DFT results

When a (010) slab of CaF<sub>2</sub> in Pnma, No. 62 (thickness t = 3.6 Å) is calculated with SevenNet-l3i5 (machine-learned potential), the surface energy is 0.26 J/m2. Experimentally, CaF2 (Fm-3m) has a surface energy of 0.45 J/m² (298 K).
We ran r2SCAN meta-GGA on the point defect Sb_{W} in S4VW in P-6m2 (1 in 4) and found that its electronic DOS in a window of about ±0.4 eV centered on the Fermi energy is 0.305 states/eV per atom, its near-E<sub>F</sub> spin polarization is -21.02 %, its net magnetic moment of the simulation cell (spin only) is 3.761 μB and its largest single-site spin moment (m<sub>max</sub>) is 0.891 μB.